Computed values

We ran r²SCAN+rVV10 on KCu$_2$S$_2$ (I4/mmm) and found that its minimum plasma energy over polarizations is 1.40 eV, its solar absorptance of a flat surface is 69 %, its plasmonic figure of merit −ε′/ε″ at 1064 nm is 2.26, its R(1064 nm) is 59 %, its luminous transmittance in daylight (10 nm film) is 71 % and its ΔR between polarizations at 1064 nm is 78 points.
When LuAsOI (P-3m1) is calculated with rev-vdW-DF2, the net magnetization is 0.00 μB per atom.